DFT results

Calculations on F on O's site next to a vacancy of N in Si2N2O (Cmc21) (charge -1, spin 1/2, about C1 symmetry, nucleus: Si with 1 F at 1.68 Å, 2 N at 1.82 Å and 1 Si at 2.51 Å, with the most spin) with r²SCAN on HSE06 geometries yield a net spin on the atom (in its Voronoi cell) of 0.289 electrons.